DFT results

| Formula | Symmetry | Method | Lowest q = 0 optical phonon frequency ν_opt (minus sign if imaginary) [cm-1] |
|---|---|---|---|
| In4NPAs2 | P-4m2, No. 115 | PBEsol | 42.36 |
| La2RuSe | R-3m | PBEsol | -92.37 |